| formula | space group | case | method | result |
|---|---|---|---|---|
| rhombohedral Cd5SeS4 | R3m, no. 160 | Na_Cd center | the study of a defect (r²SCAN+rVV10, against HSE06's band edges, with one trapped carrier's self-interaction removed) | defect formation energy for a midgap Fermi level, minimized over the allowed atomic chemical potentials 0.79 eV |
| 15R-zinc(II) sulfide | - | N_S center | the study of a defect (r²SCAN, against HSE06's band edges) | defect formation energy for a midgap Fermi level, minimized over the allowed atomic chemical potentials 1.46 eV |
| monoclinic Al2Si2O7 | C2/c, no. 15 | Na_i center | the study of a defect (r²SCAN, against HSE06's band edges, with one trapped carrier's self-interaction removed) | defect formation energy for a midgap Fermi level, minimized over the allowed atomic chemical potentials 1.11 eV; midgap interstitial formation energy E_form relative to the elemental phase -0.32 eV |
| zinc orthosilicate phase II | - | Cu_i center | the study of a defect (r²SCAN, against HSE06's band edges) | defect formation energy for a midgap Fermi level, minimized over the allowed atomic chemical potentials 1.92 eV; midgap interstitial formation energy E_form relative to the elemental phase 1.92 eV |
| ferroelectric lithium metatantalate | - | Zr_Ta center | the study of a defect (r²SCAN, against HSE06's band edges, with one trapped carrier's self-interaction removed) | defect formation energy for a midgap Fermi level, minimized over the allowed atomic chemical potentials 0.35 eV |
| orthorhombic GaCuSeS | I2_12_12_1, no. 24 | Bi_Se center | the study of a defect (r²SCAN, against HSE06's band edges) | defect formation energy for a midgap Fermi level, minimized over the allowed atomic chemical potentials 1.61 eV |
| BiSbTe3 | P2/m | interstitial S | the study of a defect (r²SCAN+rVV10, against HSE06's band edges) | defect formation energy for a midgap Fermi level, minimized over the allowed atomic chemical potentials 1.48 eV; midgap interstitial formation energy E_form relative to the elemental phase 1.12 eV |
| wurtzite GaN | P63mc | V on Ga's site | the study of a defect (r²SCAN, against HSE06's band edges) | defect formation energy for a midgap Fermi level, minimized over the allowed atomic chemical potentials 1.07 eV |
| tetragonal Ag6SiO8S | I4_1/amd, no. 141 | Fe_Si center | the study of a defect (r²SCAN, against HSE06's band edges) | defect formation energy for a midgap Fermi level, minimized over the allowed atomic chemical potentials 1.03 eV; defect formation energy E_f (most stable site, E_F at mid-gap, growth conditions favoring the defect) 1.03 eV |
| orthorhombic GaCuTeSe | I2_12_12_1, no. 24 | Fe_Cu center | the study of a defect (r²SCAN+rVV10, against HSE06's band edges) | defect formation energy for a midgap Fermi level, minimized over the allowed atomic chemical potentials 0.65 eV |
| monoclinic tritin tetraoxide (Sn3O4) | P2_1/c, no. 14 | vanadium substituting for Sn | the study of a defect (r²SCAN+rVV10, against HSE06's band edges) | defect formation energy for a midgap Fermi level, minimized over the allowed atomic chemical potentials 0.65 eV |
| orthorhombic Ag2GeTe2S | Cmc2_1, no. 36 | H_i center | the study of a defect (r²SCAN+rVV10, against HSE06's band edges) | defect formation energy for a midgap Fermi level, minimized over the allowed atomic chemical potentials 1.17 eV |
| monoclinic AcCN2Cl | P2_1/m, no. 11 | B_C center | the study of a defect (r²SCAN+rVV10, against HSE06's band edges) | defect formation energy for a midgap Fermi level, minimized over the allowed atomic chemical potentials 1.10 eV |
| triclinic tungstic oxide | P-1, no. 2 | Mg_i center | the study of a defect (r²SCAN, against HSE06's band edges) | defect formation energy for a midgap Fermi level, minimized over the allowed atomic chemical potentials -1.62 eV; midgap interstitial formation energy E_form relative to the elemental phase -5.99 eV |
| monoclinic CdAg2SiSe3S | Cm, no. 8 | Fe_Si center | the study of a defect (r²SCAN+rVV10, against HSE06's band edges) | defect formation energy for a midgap Fermi level, minimized over the allowed atomic chemical potentials 0.55 eV |
| Cu2CdGeSe2S2 | C2 | As on Se's site | the study of a defect (r²SCAN, against HSE06's band edges) | defect formation energy for a midgap Fermi level, minimized over the allowed atomic chemical potentials 1.04 eV |
| triclinic AlGa3O6 | P-1, no. 2 | Mg_i center | the study of a defect (r²SCAN, against HSE06's band edges) | defect formation energy for a midgap Fermi level, minimized over the allowed atomic chemical potentials 2.07 eV; midgap interstitial formation energy E_form relative to the elemental phase -0.96 eV |
| Lu3Al5O12 | Ia-3d | interstitial Sc | the study of a defect (r²SCAN, against HSE06's band edges) | defect formation energy for a midgap Fermi level, minimized over the allowed atomic chemical potentials 2.41 eV; midgap interstitial formation energy E_form relative to the elemental phase 1.02 eV; defect formation energy E_f (most stable site, E_F at mid-gap, growth conditions favoring the defect) 2.41 eV |
| AgHg2BS4 | Pmn21 | Cu on Hg's site | the study of a defect (r²SCAN, against HSE06's band edges) | defect formation energy for a midgap Fermi level, minimized over the allowed atomic chemical potentials 0.27 eV; defect formation energy E_f (most stable site, E_F at mid-gap, growth conditions favoring the defect) 0.27 eV |
| monoclinic Cu2GeO3 | Cc, no. 9 | Lu_Ge center | the study of a defect (r²SCAN, against HSE06's band edges, with one trapped carrier's self-interaction removed) | defect formation energy for a midgap Fermi level, minimized over the allowed atomic chemical potentials 1.27 eV |
| rhombohedral magnesium zirconium trioxide (MgZrO3) | R3c, no. 161 | Ga_Zr center | the study of a defect (r²SCAN, against HSE06's band edges, with one trapped carrier's self-interaction removed) | defect formation energy for a midgap Fermi level, minimized over the allowed atomic chemical potentials 0.39 eV |
| monoclinic lutetium hafnate (Lu2Hf2O7) | C2/m, no. 12 | S_i center | the study of a defect (r²SCAN, against HSE06's band edges) | defect formation energy for a midgap Fermi level, minimized over the allowed atomic chemical potentials 1.70 eV; midgap interstitial formation energy E_form relative to the elemental phase 1.70 eV |
| magnesite (MgCO3) | R-3c | B on C's site | the study of a defect (r²SCAN+rVV10, against HSE06's band edges, with one trapped carrier's self-interaction removed) | defect formation energy for a midgap Fermi level, minimized over the allowed atomic chemical potentials -0.12 eV |
| rhombohedral BiYO3 | R3c, no. 161 | Cl_i center | the study of a defect (r²SCAN, against HSE06's band edges) | defect formation energy for a midgap Fermi level, minimized over the allowed atomic chemical potentials 2.71 eV; E_f(Cl_i) at E_F = E_VBM + E_g/2 with μ_Cl at its elemental value 0.58 eV |
| eulytite (bismuth orthosilicate) | - | Na_i center | the study of a defect (r²SCAN, against HSE06's band edges) | defect formation energy for a midgap Fermi level, minimized over the allowed atomic chemical potentials 0.88 eV; midgap interstitial formation energy E_form relative to the elemental phase -0.96 eV |
| orthorhombic bismuth trisulfide (Bi2S3) | Pnma, no. 62 | P_i center | the study of a defect (r²SCAN+rVV10, against HSE06's band edges) | defect formation energy for a midgap Fermi level, minimized over the allowed atomic chemical potentials 0.08 eV; midgap interstitial formation energy E_form relative to the elemental phase 0.08 eV |
| coesite (silicon(IV) oxide) | - | As_i center | the study of a defect (r²SCAN, against HSE06's band edges) | defect formation energy for a midgap Fermi level, minimized over the allowed atomic chemical potentials 6.57 eV; midgap interstitial formation energy E_form relative to the elemental phase 6.57 eV |
| AgCuHgGeTe4 | I-4 | interstitial Al | the study of a defect (r²SCAN, against HSE06's band edges) | defect formation energy for a midgap Fermi level, minimized over the allowed atomic chemical potentials 1.98 eV; midgap interstitial formation energy E_form relative to the elemental phase 0.61 eV |
| Pb3TiO5 | P21 | interstitial H | the study of a defect (r²SCAN, against HSE06's band edges) | defect formation energy for a midgap Fermi level, minimized over the allowed atomic chemical potentials 0.62 eV |
| orthorhombic strontium orthogermanate (Sr2GeO4) | Pna2_1, no. 33 | Ni_i center | the study of a defect (r²SCAN, against HSE06's band edges) | defect formation energy for a midgap Fermi level, minimized over the allowed atomic chemical potentials 1.78 eV; midgap interstitial formation energy E_form relative to the elemental phase 1.78 eV |
| Bi2MoO6 | Aea2 | interstitial S | the study of a defect (r²SCAN, against HSE06's band edges) | defect formation energy for a midgap Fermi level, minimized over the allowed atomic chemical potentials 0.61 eV; midgap interstitial formation energy E_form relative to the elemental phase 0.38 eV |
| monoclinic ScSe2 | C2/m, no. 12 | S_i center | the study of a defect (r²SCAN, against HSE06's band edges) | defect formation energy for a midgap Fermi level, minimized over the allowed atomic chemical potentials 1.61 eV; midgap interstitial formation energy E_form relative to the elemental phase 1.23 eV |